Q: What does PBE give for Fe$_{2}$OS (R$\bar{3}$m) (remark: not the ground state)?
A: The magnetization M is 1.62 μB/atom.

Q: What does rev-vdW-DF2 give for Mn2P2S3Se3 (R3) (+1% biaxial strain in the (0001) plane)?
A: The magnetization M is 0.00 μB/atom.

Q: What does r²SCAN give for Co$_{3}$Ca$_{2}$LiO$_{6}$ (Fmmm)?
A: The magnetization M is 0.00 μB/atom.

Q: What does PBEsol give for a 2D sheet of TaZrMoSe₆?
A: The magnetization M is 0.00 μB/atom.